First-principles data

Task: estimate the hybrid DFT (HSE06) result for Si substituting for Sn in 1T-SnSe2 (P-3m1) (1 in 9).
Answer: theoretical max. energy gap near E_F 1.188 eV and theoretical E_gap (HOMO-LUMO) 1.188 eV
When SnSe2 (P-3m1) is measured, the band gap is 1.0 eV (n-type).

Q: What does DFT (LDA) give for Cl substituting for O in Zr3O (P6322) (1 in 6)?
A: The DOS within ~0.4 eV of E_F is 0.730 states/eV per atom.

Task: estimate the hybrid DFT (HSE06) result for the neutral Ca vacancy (VCa) in RuCaO₄ (I4₁) (periodic cell with 24 atoms).
Answer: theoretical max. energy gap near E_F 0.637 eV, theoretical E_gap (HOMO-LUMO) 0.189 eV, total magnetization of the cell 0.000 Bohr magnetons and highest spin magnetic moment among all atomic sites 1.102 Bohr magnetons

Q: What does BEEF-vdW give for In₉LaCa₂ (P4/mmm)?
A: The DOS within ~0.4 eV of E_F is 0.527 states/eV per atom.

Q: What does DFT (r2SCAN) give for Heusler FeCo2Ge (Fm-3m)?
A: The cell length a is 5.702 Å.
As measured, it has a = 5.738 Å (Heusler).

Task: estimate the DFT (r2SCAN) result for FrAsTeO₆ (P312).
Answer: cell length a 5.030 Å and unit-cell parameter c 7.060 Å

Task: estimate the hybrid DFT (HSE06) result for In₂PtIrMg₄ (11-20) (P-6m2) (6.9 Å slab) (remark: doubtful: it includes the strain energy of another functional's geometry).
Answer: E_surf 1.08 J/m^2

Task: estimate the DFT (r2SCAN) result for BiSrBS₄ (001) (C2/m) (14.6 Å slab).
Answer: E_surf 0.12 J/m^2

Task: estimate the r2SCAN+D3(BJ) result for a neutral S-on-Se antisite (SSe) (site 1 of 3) in ordered GaSe₀.₃₇₅S₀.₆₂₅ (P1) (pure-element reservoirs, 32-atom supercell).
Answer: defect formation enthalpy ΔH_f -0.37 eV

Q: What does r2SCAN+rVV10 give for a nanosheet of Nb₃TeCl₇ (P-3m1) (1-layer-thick film)?
A: The m_h* (harmonic average over directions) is 4.328 m_e.

Task: estimate the DFT (r2SCAN) result for ZnCoIr₂ (100) (I-4m2) (5.5 Å slab).
Answer: net spin moment 0.56 μB/atom

Task: estimate the DD-RSH-CAM result for Cs2GeF2BrCl3 (Fmm2).
Answer: theoretical bandgap 6.58 eV

Q: What does SOGGA give for HgN₂ (C2/m) (remark: doubtful)?
A: The formation energy from the elements is 0.12 eV atom⁻¹.

Task: estimate the OFR2 result for Pd substituting for Mg in MgB4 (Pnma) (1 in 8) (remark: doubtful: it includes the strain energy of another functional's geometry).
Answer: ΔE_sub 1.94 eV

Q: What does hybrid DFT (HSE06) give for IrPTe (001) (Pbca) (18.3 Å slab)?
A: The theoretical minimum direct energy gap is 1.303 eV.

Q: What does DFT (PBEsol) give for F substituting for O (next to 1 Mo and 2 Ni) in wolframite-type NiMoO4 (P2/c) (1 in 16) (remark: not the ground state)?
A: The total magnetization of the cell is 7 Bohr magnetons and the highest spin magnetic moment among all atomic sites is 1.413 Bohr magnetons.